Simulation summary

isolated neutral I–Os atom pair, lowest electronic state found, interaction energy divided by the bare nuclear Coulomb repulsion / scalar-relativistic r2SCAN (remark: not checked against measurements) / φ(r = 0.4 Å): 0.0594 / φ(r = 0.45 Å): 0.0464 / φ(r = 0.5 Å): 0.0371 / φ(r = 0.6 Å): 0.0247 / φ(r = 0.7 Å): 0.0166 / φ(r = 0.8 Å): 0.0112
gaseous Nb(NH2)2, name: diamidoniobium / PBE0-D3(BJ)//ωB97X-D3(BJ) (remark: the doublet is spin-contaminated, so the true gap may differ much) / electronic energy of the doublet relative to the quartet: 0.41 eV
gas-phase reaction GaMe2(OiPr) + HF → GaMeF(OiPr) + CH4 / transition-state theory on ωB97M-V//PBE0-D3(BJ) (remark: not checked against measurements; the barrier from the reactants' complex may be much higher) / log10(k_obs/s⁻¹) under pseudo-first-order conditions, 100 Pa co-reactant, 200 °C: -1.3 / log10(k_obs/s⁻¹) under pseudo-first-order conditions, 100 Pa co-reactant, 300 °C: -0.6 / log10(k_obs/s⁻¹) under pseudo-first-order conditions, 100 Pa co-reactant, 400 °C: -0.1
fluorinated ZnO(10-10) in the wurtzite structure, 11.9×10¹⁴ F/cm², ligand transfer F* + Sn(acac)2 → acac* + SnF(acac), which hands acac to a top Zn atom (originally bonded to 4 F and 1 O), surface area of 1.34 nm² per cell / r2SCAN+rVV10 (remark: this method missed its lab check on barriers; a higher saddle may lie on the way; a lower path may exist; the barrier may be largely the molecule's release from another site; the saddle may be that of another motion; the surface is metastable, as it has a lower form) / activation barrier relative to the adsorbed state: 0.57 eV / TS energy relative to separated reactants: -1.12 eV / backward barrier from the adsorbed product state: 1.40 eV
otherwise hydrogen-terminated Si(110) surface, band of the bend of SiH bonded to three Si (the lower in wavenumber of 2 such; one mode per cell) at the reacting site before the step SiH3CH3(g) → SiH2CH3* + H* (at two bonded surface atoms (bare Si and bare Si)), in-plane cell area of 1.3 nm² / rev-vdW-DF2 / harmonic frequency: 568 1/cm
hexagonal Co [No. 194], suspended 0.56 nm diameter [10-10]-oriented nanowire, 10 atoms per period / RPBE on rescaled PBEsol geometries (remark: not checked against measurements) / excess energy with respect to bulk at 0 K: 1.129 eV atom⁻¹ / excess energy per unit nominal surface area at 0 K: 2.32 J/m²
shorted PbTiO3 FeCAP (P4mm phase, (001) orientation) with RuO2-terminated SrRuO3(001) on both sides, 17 cation planes thick, ending in PbO, cubic perovskite SrRuO3 strained to fit the film, abrupt single-domain model, at the interface that the polarization points toward / r2SCAN+rVV10 (remark: not checked against measurements) / distance along the interface normal from the film's last cations to the 1st electrode layer: 1.71 Å / vertical buckling in the electrode's terminating layer at the interface: 0.12 Å / area-normalized Bader charge of the adjacent half-electrode: -2.90 e/nm² / mean QTAIM charge of the outermost O atoms in the film: -1.16 e / largest outward offset of the film's O from its terminal cation layer: -0.32 Å
the bcc W(110) / about 10 Å of melt-quenched W2N / bcc W(110) junction, the lowest in energy of 3 small samples, listed from the bottom up, close-packed rows parallel / LAK + Landauer transport (remark: the same calculation in r2SCAN missed its lab check on sharp joins of pure metals; a learned potential made the glass; the film has reacted with the leads) / Sharvin-corrected specific resistance: 4.34 fΩ m² / average electron reflection coefficient: 75.2 % / Landauer conductance per unit cross-sectional area: 0.1733 ×10¹⁵ S/m²
the reaction SiHN(C(CH3)(NCH3))(CH3)* → Me-amd* + SiH* on Sc/Si-terminated ScSi(010) (axes c < a < b), Me-amd: N,N'-dimethylacetamidinate / r2SCAN+rVV10//rev-vdW-DF2 (remark: the same calculation in rev-vdW-DF2 missed its lab check; the program warned about an electronic state) / activation barrier relative to the adsorbed reactant: 0.05 eV
zinc-blende AlAs [F-43m], Ge on Al's site, in its lowest form at each charge / HSE06 (remark: not checked against measurements) / V_rel (q = 0): 5.1 Å^3 / formation energy sensitivity to equibiaxial tensile strain in the (001) plane for the defect with charge 0, ∂E_form/∂ε: -25 meV/% / strain coefficient of the formation energy for uniaxial stress along [110], tension positive, charge state q = 0: -12 meV/%
alpha-quartz SiO2, complex of a F interstitial defect and a H interstitial defect (F_i–H_i), charge -1, spin 1/2, about C1 symmetry, nucleus: Si with 4 O at 1.66 to 1.72 Å and 1 F at 1.70 Å, 2.18 Å from the atom with the most spin / DD-PBE0 on HSE06 geometries (remark: this charge is never the stable one) / local spin population from Voronoi analysis: 0.002 electrons
Ge–Si oxidation by HO2⁻(aq) in SiGe modeled as the GeH2(SiH3)-SiH3 cluster, 2 extra explicit H2O, [etchant] = 1 M, multistep oxidation pathway / ωB97M-V/SMD//B3LYP-D4 (remark: this method missed its lab check; the vibrations don't confirm a saddle) / TS1 electronic energy relative to the free reactants (Si-O bond forms): -22.4 kJ mol⁻¹
Cl-covered Si(001)-2×1, reaction SiH4(g) + Cl* → SiH3* + HCl(g) (exchange with a surface group; the two bonds swap partners) at a surface Ge atom next to Ge, 2.36 nm² cell / RPBE//r2SCAN+rVV10 (remark: not checked against measurements; includes a rearrangement after desorption; other bonds change too) / energy required to desorb the gaseous product: -0.90 eV
alpha-Ga2O3 [R-3c], Ge on Ga's site, charge +1, no free-carrier scattering, 1e20 defects/cm³, 300 K, relaxation-time approximation / PBEsol (partly with r2SCAN force constants) + T-matrix and Boltzmann transport (remark: the same calculation in r2SCAN missed its lab check on dopants that give free carriers; the defect's scattering is probably a little low) / frequency at which the cumulative κL reaches 50% of its total: 2.5 THz / phonon MFP Λ at κ_cum/κL = 50%: 65 nm
dissociative electron ionisation of an isolated GaH2(AsH3) molecule into GaH(AsH3)⁺, atomic hydrogen and 2 outgoing electrons / ωB97M-V//ωB97X-D3(BJ) (remark: not checked against measurements) / thermochemical onset at 0 K: 9.21 eV
isolated neutral Co–Ag atom pair, spin-polarized (unrestricted), lowest state found / scalar-relativistic r2SCAN / ⟨S²⟩(R = 2.2 Å): 2.03
bare bixbyite In2O3(111), reaction SiMe3(NMe2) → SiMe3* + NMe2* (dissociative adsorption), A = 1.78 nm² per surface cell / HSE06-D3(BJ)//r2SCAN+rVV10 (remark: not checked against measurements) / adsorption energy prior to reaction, negative for binding: -1.44 eV / reaction energy relative to the separated reactants: -2.16 eV / energy change from the separated reactants to the product, at the best site located: -2.39 eV
bare W(110), reaction MoF6 → MoF5* + F* at a full inhibitor layer of 3-hexyne (bound by hexyne → C6H9* + ½ H2; 3.4 per nm²), 1.48 nm² cell / rev-vdW-DF2//r2SCAN+rVV10 (remark: not checked against measurements; from a constrained structure, not a true saddle; its electronic state is in doubt) / TS energy relative to separated reactants: -0.39 eV / shift of the transition-state energy by the inhibitor, inhibited less uninhibited surface, each at its best site: 2.22 eV
tetragonal Hf2In5 [No. 127], structure optimized with r2SCAN / r2SCAN with spin–orbit coupling / ρ₀λ product along a (constant mean free path approximation): 49.2 ×10⁻¹⁶ Ω m² / ρ₀λ product along c (constant mean free path approximation): 10.4 ×10⁻¹⁶ Ω m² / resistivity-mean free path product ρλ in the constant-λ approximation (from the orientationally averaged conductivity): 22.0 ×10⁻¹⁶ Ω m²
BeTe [F-43m], extrinsic stacking fault on (111) / HSE06 on r2SCAN geometries (remark: not checked against measurements) / planar fault energy: 23.6 mJ/m²
amorphous indium gallium zinc oxide with an atomic ratio of In:Ga:Zn = 1:1:4, O atom (neighbours Zn at 1.91 Å (which has 5 O), Zn at 1.96 Å (4 O), In at 2.06 Å (5 O); 2.45 Å from the defect) at interstitial H (charge 0; as H on metal; nearest metals Zn at 1.7 Å, Zn at 2.0 Å, Zn at 3.0 Å, Zn at 3.2 Å and In at 3.3 Å) / r2SCAN (remark: a learned potential made the glass; the structure isn't a minimum in HSE06; this form is never the stable one in HSE06) / A_iso(¹⁷O): -35.1 MHz / ¹⁷O HFC tensor principal value of least magnitude: -21.7 MHz / principal ¹⁷O hyperfine coupling constant of intermediate magnitude: -21.9 MHz / ¹⁷O hyperfine coupling Azz (largest-magnitude principal value): -61.5 MHz
P21/c monoclinic phase of HfO2 with Sc dopants on 3.12% of cation sites and Ta co-dopants on 3.12%, zero stress, one Hf30ScTaO64 special quasirandom structure (SQS) / LDA (remark: not checked against measurements) / ⟨ε∞⟩: 5.02
*HCOOH → *HCOO + *H on CO*-precovered Ru(0001), 9.8 CO* nm⁻², in-plane cell area 1.02 nm² / rev-vdW-DF2 (remark: this method missed its lab check on clean surfaces' barriers; any barrier to entering the layer is left out) / ETS relative to the gas-phase reactant: -0.40 eV
the gas-phase dissociative ionization e⁻ + SiFClBrI → SiFBrI + Cl⁺ + 2 e⁻ / CCSD(T)//ωB97X-D3(BJ) (remark: not checked against measurements) / thermochemical onset at 0 K: 17.51 eV
beta-Si3N4, Si-site Al (Al_Si), charge -1, atom: Si with 4 N at 1.69 to 1.75 Å, 2.9 Å from the defect / HSE06 ΔSCF on r2SCAN geometries (remark: such values missed their lab check; the frozen core may make Si's shifts 10 to 20% too large) / Si 2p binding energy shift with respect to the pristine bulk: -0.74 eV
aqueous conversion of [Ru(OH)4(H2O)2]⁻ (octahedral, doublet) to [Ru(OH)4]⁻ (square planar, quartet), H₂O(l) used to balance the equation / LC-ωPBE-D3(BJ)/SMD//B3LYP-D4 with no outer waters (remark: not checked against measurements) / ΔG°(25 °C): -20.5 kJ mol⁻¹
2nd intermediate in Si-Ge cleavage with OH⁻(aq) as the etching species and the SiH3-GeH3 cluster standing in for SiGe, 3 further explicit waters, etchant at 1 mol/L, associative path; at this point: with the bond broken and a new group on the center / ωB97M-V/SMD//B3LYP-D4 / partial charge on the central Si from IAO population analysis: 1.02 e / IAO partial charge of the leaving germanium atom: -0.41 e / Wiberg bond index (WBI) for the new Si-O bond: 0.76
gaseous Rh(CO)(PH3)⁺, cation of: carbonyl(phosphine)rhodium / ωB97M-V//ωB97X-D3(BJ) (remark: a ground state's spin is unsure) / 2S+1 (ground state): 1
w-Al0.75Sc0.25N with 6.25% Hf and 2.08% compensating vacancies on the cation sublattice, (0001)-oriented film at +1% biaxial strain, single Al32Sc12Hf3N48 special quasirandom structure, monodomain / r2SCAN+rVV10 (remark: this method missed its lab check) / effective piezoelectric coefficient d33,f of a clamped film along the film normal: 14.84 pm/V
marcasite-type NiSb2, geometry optimized at the r²SCAN level, axis convention c < a < b / PBEsol + Boltzmann transport with a constant relaxation time (remark: the same calculation in r2SCAN missed its lab check on Hall coefficients for a constant mean free path; the mean Hall coefficient's sign depends on the scattering that is assumed) / low-field ordinary Hall constant at 295 K for a field applied along the a direction (positive if hole-like): 1.38 ×10⁻¹⁰ m³/C / ordinary Hall effect (OHE) coefficient in a weak b-axis magnetic field at 295 K (negative for electrons): 2.48 ×10⁻¹⁰ m³/C / ordinary weak-field Hall coefficient at 295 K with the field along the c axis (negative for electron-like carriers): -0.229 ×10⁻¹⁰ m³/C / ordinary ⟨RH⟩ (295 K, B → 0, orientation average): 1.21 ×10⁻¹⁰ m³/C
polar Pca2₁ phase of HfO2 with 6.25 cat.% Si, epitaxial constraint: polar phase (001), biaxial strain +1%, orientation of lowest energy for this phase, 1 SQS, Hf30Si2O64 / PBEsol (remark: not checked against measurements; the polar phase is strongly distorted) / ΔE relative to the polar Pca2_1 film: -5.6 meV per formula unit
gaseous WO(OMe)2, name: dimethoxooxotungsten / ωB97X-D3(BJ) / ZPVE: 2.373 eV